DFT results

Crystal; Symmetry; Method; Remark; Arithmetic mean of the Voigt and Reuss shear moduli [GPa]; Polycrystalline Young's modulus (Hill) [GPa]; ν (Hill average); Polycrystalline longitudinal sound velocity [km s⁻¹]; Speed of sound (shear waves, polycrystal) [km s⁻¹]
Pb3S2Se; P21/m, monoclinic; GGA-PBEsol; doubtful: it relaxed to a cell whose proportions differ from the given one's by over 8%; 30.90; 78.58; 0.271; 3.523; 1.974